Task: estimate the EAM (force field) result for TiCu2Al (Fm-3m) (+0.8% biaxial strain in the (001) plane).
Answer: E_strain -0.224 meV per atom and mean biaxial stress (tension positive) -0.264 GPa

Task: estimate the PET-MAD-S 1.6 (machine-learned potential) result for TiSiC2 (P3m1) (-3% uniaxial strain along [0001], other dimensions held).
Answer: E_strain 7.873 meV per atom and longitudinal stress in uniaxial tension (+) or compression (−) -6.956 GPa

Q: What does MACE-MPA-0 (machine-learned potential) give for Ba2Au4ZnGaIn2 (C222) (-1% biaxial strain in the (001) plane)?
A: The E_strain is 0.821 meV per atom and the mean biaxial stress (tension positive) is -0.513 GPa.

Q: What does GFN1-xTB (tight binding) give for GaIn2P3 (P3m1, no. 156) (-0.75% biaxial strain in the (0001) plane)?
A: The E_strain is 1.149 meV per atom and the mean biaxial stress (tension positive) is -0.994 GPa.

Q: What does GGA-PBEsol give for thortveitite (scandium disilicate) (+2.4% biaxial strain in the (001) plane, other dimensions held)?
A: The E_strain is 14.57 meV per atom and the mean biaxial stress (tension positive) is 8.089 GPa.

Task: estimate the r2SCAN meta-GGA result for Br6In2NaY (R3, no. 146) (+3.6% shear strain between [0001] and [11-20]).
Answer: E_strain 0.974 meV per atom and σ_shear 0.250 GPa

Q: What does PBEsol+D3(BJ)+SOC give for NiAs-type barium oxide (P63/mmc, no. 194) (+1.2% uniaxial strain along [1-100])?
A: The E_strain is 0.671 meV per atom and the longitudinal stress in uniaxial tension (+) or compression (−) is 0.937 GPa.

Q: What does r2SCAN+SOC give for CdO5SiSn (C2/c, no. 15) (-0.8% uniaxial strain along [001])?
A: The E_strain is 0.456 meV per atom and the longitudinal stress in uniaxial tension (+) or compression (−) is -1.500 GPa.